[DFT-PBEsol] Al₃In₄Sb₂As₅ (space group R3m), -2.4% isotropic strain within the (101̄0) plane: energy relative to the unstrained structure = 10.20 meV atom⁻¹, average in-plane stress (tensile positive) = -2.570 GPa